Computed values

With DD-PBE0 on HSE06 geometries, we obtain for a pair made of antisite Ga on the As sublattice and B replacing Ga in gallium arsenide GaAs (+1 charge state, S = 1/2, symmetry close to Cs) (remark: probably depends on the cell's size) a total net spin on arsenic atoms of 0.43 electrons, a total net spin on boron atoms of 0.00 electrons and a total net spin on gallium atoms of 0.57 electrons.
With PBEsol on HSE06 geometries, we obtain for a pair made of Se on a lattice site and As on a lattice site in Si (charge state 0, total spin 1/2, approximate point group C3v) (remark: probably depends on the cell's size) a total net spin on arsenic atoms of 0.01 electrons, a total net spin on selenium atoms of 0.03 electrons and a total net spin on silicon atoms of 0.97 electrons.